PBEsol run on polar orthorhombic (Pca21) Hf0.5Zr0.5O2 with La on 12.5% of the cation sites, Si on 6.25% of the cation sites and compensating vacancies on 3.12% of the O sites, stress-free, one quasi-random Hf13Zr13La4Si2O62 cell finished: average clamped static dielectric constant = 27.0, static dielectric constant along the long a axis at fixed strain = 26.5, εb at fixed strain (static) = 25.5, static dielectric tensor component ε33 at fixed strain, with 3 along the polar axis c = 28.8
r²SCAN+rVV10 run on t-phase HfO2 (P42/nmc) with 3.12% Ba (cation-site basis) and 1.56% compensating O vacancies (O-site basis), in-plane cell vectors of the polar phase's (111) plane scaled by -1% biaxial strain, own orientation of lowest energy, one special quasi-random Hf31BaO63 cell (remark: this method missed its lab check; the tetragonal cell is distorted, and is tetragonal only on average) finished: average clamped static dielectric constant = 29.3, static εzz at fixed strain, z along the film normal and the fourfold axis at about 55° to z = 32.8, minimum principal value of the static relative permittivity tensor at fixed strain = 24.5, ε2^S (static, ε1^S ≤ ε2^S ≤ ε3^S, principal values) = 29.5, highest principal component of the static clamped-strain permittivity = 33.8
LDA run on polar orthorhombic (Pca21) Hf0.5Zr0.5O2 with Ti on 6.25% of the cation sites, (001)-oriented film at -3% biaxial strain, single Hf15Zr15Ti2O64 special quasirandom structure (remark: not checked against measurements) finished: average clamped static dielectric constant = 22.2, out-of-plane static dielectric constant at fixed strain = 23.4, mean high-frequency relative permittivity = 5.51, static dielectric constant along the long a axis at fixed strain = 19.6, εb at fixed strain (static) = 23.6, static dielectric tensor component ε33 at fixed strain, with 3 along the polar axis c = 23.4
PBEsol run on t-phase ZrO2 (P42/nmc) with 6.25% Sr (cation-site basis) and 3.12% compensating O vacancies (O-site basis), in-plane cell vectors of the polar phase's (111) plane scaled by +2% biaxial strain, own orientation of lowest energy, one special quasi-random Zr30Sr2O62 cell (remark: the same calculation in r2SCAN+rVV10 missed its lab check; the tetragonal cell is distorted, and is tetragonal only on average; linear only in small fields; the atoms moved further after the cell was relaxed, which leaves some stress) finished: average clamped static dielectric constant = 39.8, static εzz at fixed strain, z along the film normal and the fourfold axis at about 55° to z = 25.4, minimum principal value of the static relative permittivity tensor at fixed strain = 23.7, ε2^S (static, ε1^S ≤ ε2^S ≤ ε3^S, principal values) = 30.7, highest principal component of the static clamped-strain permittivity = 65.1